Simulation summary

amorphous InGaZnO4 of low density (4.75 g/cm³), Ga atom (bonded to 4 O; 3.96 Å from the defect) at an O vacancy holding one H (charge -1; as H on metal; the missing O was bonded to 1 In and 2 Ga; nearest metals Ga at 1.6 Å, Ga at 1.8 Å, In at 2.3 Å, Zn at 3.2 Å and Zn at 3.2 Å) by r2SCAN (remark: such values missed their lab check; a learned potential made the glass; metals trap two of the electrons, and in HSE06 such forms are almost never as stable as charge +1) → ⁷¹Ga quadrupolar coupling constant C_Q 14.8 MHz, electric field gradient asymmetry parameter 0.82